Computed values

[DD-RSH-CAM] Ga7AlAs8 (space group F-43m), Ba on Al's site, an ordered alloy (remark: this method missed its lab check): most positive stable charge = 1 e, lowest stable charge state q = -1 e
[LAK on r2SCAN geometries] amorphous Ga-Zn mixed oxide with a molar Ga-to-Zn ratio of 1:2, H atom (neighbours Ga at 1.66 Å (which has 4 O), Zn at 1.68 Å (3 O); nearest O at 2.56 and 2.59 Å) at interstitial H (charge -1; as H on metal; nearest metals Ga at 1.7 Å, Zn at 1.7 Å, Ga at 2.6 Å, Zn at 2.9 Å and Zn at 3.3 Å) (remark: such values missed their lab check, which had only other elements; a learned potential made the glass; usually not the lowest form at this charge): electric quadrupole coupling constant C_Q of the ²H nucleus = 0.077 MHz, electric-field-gradient (EFG) asymmetry η = 0.39
[DFT-r2SCAN] Ru2Al3 intermetallic (space group #139), Os2Al3-type, (110)[1-10] shear, other stress components relaxed: small-strain shear modulus = 110 GPa
[optB88-vdW//rev-vdW-DF2] the reaction AlH2* → AlH* + H* on Al-terminated NiAl(100) (remark: this method puts whole depositions too far uphill): reaction energy for separately adsorbed reactants and products = -0.33 eV
[rev-vdW-DF2] CH3OH adsorbed on Ru(10-15) precovered with 2.4 Me-amd per nm², 1.69 nm² cell, Me-amd: N,N'-dimethylacetamidinate (remark: this method missed its lab check on clean surfaces; the clean surface's cell may differ in width): adsorption energy relative to that on the clean surface (positive = destabilized) = 0.33 eV
[DFT-r2SCAN] amorphous In-Zn oxide (In:Zn = 2:1), O atom (bonded to 2 In and 1 Zn; 3.34 Å from the defect) at an O vacancy holding one H (charge +1; as H on metal; the missing O was bonded to 3 In and 1 Zn; nearest metals In at 2.1 Å, In at 2.2 Å, In at 2.5 Å, Zn at 2.7 Å and In at 3.6 Å) (remark: such values missed their lab check; a learned potential made the glass; includes a lasting rearrangement of the glass): ¹⁷O quadrupole coupling C_Q (eQV_zz/h) = 4.87 MHz, electric-field-gradient (EFG) asymmetry η = 0.23
[DFT-r2SCAN] InGaZnO4 in the amorphous phase, O vacancy holding one H (charge +1) (remark: not checked against measurements; a learned potential made the glass; with the core hole its sign may differ; some sites aren't minima in HSE06; some sites include a lasting rearrangement of the glass): scatter (1σ) of the initial-state O 1s binding-energy shift among 48 sites, each averaged over the O within 4 Å of the defect, relative to the same atoms without it = 0.08 eV
[r2SCAN+rVV10] clean (110) InP, reaction Ga(C2H5)3(g) → Ga(C2H5)2* + C2H5* (dissociative adsorption; Ga(C2H5)2 goes to the P atom and C2H5 to the In atom) at two bonded surface atoms (bare In and bare P), cell area 1.47 nm²: vibrational zero-point contribution to the energy barrier from the adsorbed state = 0.01 eV, ΔE_ZPE of the TS, referenced to infinitely separated reactants = 0.01 eV, ΔZPE_ads (pre-reaction state) = 0.00 eV, ΔZPE_rxn (separated reactants → product) = 0.01 eV
[r2SCAN+rVV10] adsorbate-free cubic-phase TaN(100) with structural distortion, surface Ta atom (bonded to H and 5 N; 0.6 Å below the adsorbate-free surface's top heavy atom; one of 3 alike) beside intact adsorbed trisilylamine, surface coverage 0.65 nm⁻² (remark: the thin slab distorts; the surface is metastable, as it has a lower form; at best metastable, as a reacted form is lower; a bond of the surface opens): bonded Ta–H distance = 1.98 angstrom, length of the shortest tantalum–nitrogen bond = 2.18 angstrom, longest Ta–N bond = 2.33 angstrom
[r2SCAN+rVV10] WSSe bilayer sliding from AbA BcB to AbA CaC stacking, lower layer S-W-Se and upper layer Se-W-S from the bottom, P = 8 GPa along the layer normal, ABC notation starting at the bottom, uppercase for anion sites (remark: this method missed its lab check): shear domain wall width (Frenkel-Kontorova model) = 2.28 nm
[HSE06 on r2SCAN geometries] amorphous In-Ga mixed oxide with a molar In-to-Ga ratio of 1:5, Ga atom (bonded to 4 O at 1.83 to 1.95 Å), quenched sample no. 3, free of defects (remark: such values missed their lab check; a learned potential made the glass; the sign means little, as η is near 1): C_Q (e²qQ/h) of ⁷¹Ga = 26.4 MHz
[DD-PBE0 on HSE06 geometries] A-lanthanum oxide, N incorporated on the O sublattice complexed with a H interstitial defect (N_O–H_i), charge +1, spin 1/2, on the O site with 6 La at a mean 2.73 Å, about C1 symmetry, nucleus: La with 6 O at 2.30 to 2.78 Å and 1 N at 2.78 Å, 2.78 Å from the atom with the most spin (remark: this charge is never the stable one): ∫(ρ↑ − ρ↓) dV over the atom's Voronoi cell = 0.012 electrons
[DFT-r2SCAN] amorphous InGaZnO_x (In/Ga/Zn molar ratio 3/2/1), O atom (bonded to 1 In and 2 Ga at 1.91 to 2.26 Å), quenched sample no. 8, free of defects (remark: such values missed their lab check; a learned potential made the glass): ¹⁷O quadrupole coupling C_Q (eQV_zz/h) = 5.61 MHz, electric-field-gradient (EFG) asymmetry η = 0.37
[PBE0-D3(BJ)//ωB97X-D3(BJ)] prereaction complex for the ligand exchange RhHCl2(g) + SiH4(g) → RhH2Cl(g) + SiH3Cl(g), spin multiplicity 3 (remark: not checked against measurements): ΔH(298 K) relative to separated reactants = -37.3 kJ/mol
[HISS] wurtzite aluminum nitride (space group #186), Fe incorporated on the Al sublattice (Fe_Al), net magnetization 4 μB (q = +1), 5 μB (q = 0) (remark: this method missed its lab check): (+/0) CTL above the VBM = 0.55 eV, (+/0) CTL below the CBM = 6.07 eV
[DFT-r2SCAN] amorphous In-Ga mixed oxide with a molar In-to-Ga ratio of 2:1, Ga atom (neighbours O at 1.87, 1.88, 1.89 and 1.89 Å; nearest metal In at 2.90 Å; 2.15 Å from the defect) at an O vacancy (charge +2; the missing O was bonded to 1 In and 2 Ga; nearest metals Ga at 2.1 Å, Ga at 2.2 Å, In at 2.3 Å, Ga at 3.2 Å and In at 3.5 Å) (remark: not checked against measurements; a learned potential made the glass; without the cell's charged background, about 0.2 eV higher per unit of positive charge; with the core hole its sign may differ): initial-state ΔBE(Ga 1s) vs. the Ga mean in the defect-free film = 0.26 eV, defect-induced initial-state shift in the Ga 1s binding energy of the same atom = 0.63 eV